First-principles data

crystal, symmetry, functional, result
Ti3MoIn2, "Cmmm, no. 65", r²SCAN, DOS near EF (about ±0.2 eV) 0.380 states/eV per atom; GH 60.33 GPa; Young's modulus (Voigt–Reuss–Hill average) 156.3 GPa; Hill-averaged Poisson ratio 0.295; longitudinal acoustic velocity (polycrystalline average) 5.338 km s⁻¹; transverse sound velocity vt of the polycrystalline aggregate 2.876 km s⁻¹
Y4SeS2, "R-3m, no. 166", r²SCAN+rVV10, DOS near EF (about ±0.2 eV) 0.465 states/eV per atom; GH 40.44 GPa; Young's modulus (Voigt–Reuss–Hill average) 103.6 GPa; C11 141.5 GPa; C12 31.63 GPa; C13 58.44 GPa